amorphous Si2N2O surface terminated with 1.7 NH2, 3.4 OH and 3.4 NH groups per nm², reaction N-H* + PH2(tBu) → N-PH2* + isobutane (PH2(tBu) = (tert-butyl)phosphine), 1.18 nm² cell; r2SCAN+rVV10 (remark: its edge-sharing tetrahedra may be unusually reactive; one patch of a glass that a learned potential made; the slab has a lower form); final-state (FS) bond length of the new P–N bond: 1.71 Å
a-Si3N4 slab terminated by NH2 (4.3 nm⁻²) and NH (4.3 nm⁻²), reaction N-H* + PH2(tBu) → N-PH2* + isobutane (PH2(tBu) = (tert-butyl)phosphine), 1.16 nm² cell; r2SCAN+rVV10 (remark: its edge-sharing tetrahedra may be unusually reactive; one patch of a glass that a learned potential made; the slab has a lower form); final-state (FS) bond length of the new P–N bond: 1.69 Å